DFT results

## cadmium chloride (CdCl<sub>2</sub>) (space group R-3m), ultrathin sheet, layer count 1
PBE+D3(BJ) results
ionization potential (IP): 7.98 eV